Formula  Space group  Functional  B0 [GPa]
triclinic Fe3Co6Ni2Pd4  P1  EAM (force field)  160